Simulation summary

DFT-r2SCAN gives SrCaGa2Si2 (P63/mmc) a DOS(E_F) of 0.34 per eV per atom. DFT-r2SCAN predicts that SrFe₂AsN (Cmcm, No. 63) has a DOS(E_F) of 0.11 per eV per atom. DFT-r2SCAN gives LaAuAl₃ (I4mm, No. 107) a DOS(E_F) of 0.24 per eV per atom. DFT-r2SCAN gives Pd₈AuGe₂ (Immm, No. 71) a DOS(E_F) of 0.40 per eV per atom. r2SCAN+rVV10 predicts that Na2AcPaSe4 (P2/m) has a DOS(E_F) of 0.28 per eV per atom. DFT-r2SCAN predicts that AgCo₂Te₄ (Fd-3m, No. 227) has a DOS(E_F) of 0.35 per eV per atom. DFT-r2SCAN predicts that BaMg₃Ga₂ (C2/m, No. 12) has a DOS(E_F) of 0.43 per eV per atom. r2SCAN+rVV10 gives BaCrSe₃ (C222₁, No. 20) a DOS(E_F) of 0.51 per eV per atom. DFT-r2SCAN gives Sn4As3P (P4/mmm) a DOS(E_F) of 0.34 per eV per atom. r2SCAN+rVV10 gives KAgPuTeSe₂ (P2₁/m, No. 11) a DOS(E_F) of 0.44 per eV per atom. DFT-r2SCAN gives ZnIn2Ga2 (P4/mbm) a DOS(E_F) of 0.40 per eV per atom. DFT-r2SCAN gives RhPd₈Zn₂ (C2/m, No. 12) a DOS(E_F) of 0.97 per eV per atom. DFT-r2SCAN gives Ti₅Rh₆In (P2/m, No. 10) a DOS(E_F) of 0.48 per eV per atom. DFT-r2SCAN predicts that FeNiP (I-4m2) has a DOS(E_F) of 0.45 per eV per atom. DFT-r2SCAN predicts that YAg2Sn2 (P4/nmm) has a DOS(E_F) of 0.30 per eV per atom. DFT-r2SCAN predicts that Ba2GaSn4 (P21/m) has a DOS(E_F) of 0.27 per eV per atom. DFT-r2SCAN gives HfZrPt₄Zn₂ (P4/mmm, No. 123) a DOS(E_F) of 0.12 per eV per atom. DFT-r2SCAN gives Sc₂AsTe (P6₃/mmc, No. 194) a DOS(E_F) of 0.54 per eV per atom. DFT-r2SCAN gives CaPd3Bi2 (C2/m) a DOS(E_F) of 0.41 per eV per atom. DFT-r2SCAN gives Ag₂Zn₄Al₃ (P3m1, No. 156) a DOS(E_F) of 0.28 per eV per atom. DFT-r2SCAN gives Nb₂Pt (P4₂/mnm, No. 136) a DOS(E_F) of 0.93 per eV per atom. DFT-r2SCAN predicts that CoAl₅ (I4/mcm, No. 140) has a DOS(E_F) of 0.25 per eV per atom. DFT-r2SCAN predicts that CaY₃Al₂ (Pmma, No. 51) has a DOS(E_F) of 0.64 per eV per atom. DFT-r2SCAN gives Y₃Ge₂ (P4/mbm, No. 127) a DOS(E_F) of 0.55 per eV per atom.